Computed values

| Formula | Case | Theory | Remark | Result |
|---|---|---|---|---|
| interstitial O near the Al2O3/Al0.25Ga0.75N(0001) interface | Al0.25Ga0.75N(0001) Ga-face/amorphous Al2O3, interface 1, 3.8 Å into the Al2O3, bonds to 2 Al + 1 O (q = 0), to 3 Al (q = -2) | HISS | one site in one model; the same calculation in HSE06 missed its lab check | (0/-2) charge transition level above the VBM of Al0.25Ga0.75N 1.93 eV |
| H_i at the SiO2/Al0.25Ga0.75N interface for both polarities of Al0.25Ga0.75N | within amorphous SiO2, 3.6 Å from interface 1 (Al0.25Ga0.75N (0001), metal face, against SiO2), bonding to 1 O for Q = +1 and to 1 Si for Q = -1 | HISS | one site in one model; one charge is only metastable; the defect moves or rebonds away from this site; not converged with the cell's size; its depth differs with its charge; the same calculation in HSE06 missed its lab check | (+1/0) charge transition level above the VBM of Al0.25Ga0.75N 4.91 eV |
| Se_N substitutional at an N dangling-bond site with two Si and one Ga neighbour, near a Si3N4/polar-face Al0.25Ga0.75N interface | 1.4 Å into amorphous Si3N4 from interface 1 (metal-polar Al0.25Ga0.75N(0001)/Si3N4) | DFT (r2SCAN) | one site in one model; one charge is only metastable; the glass itself may hold the carrier; the carrier is trapped on other atoms nearby; the same calculation in HSE06 missed its lab check | (+1/0) charge transition level above the VBM of Al0.25Ga0.75N 0.37 eV |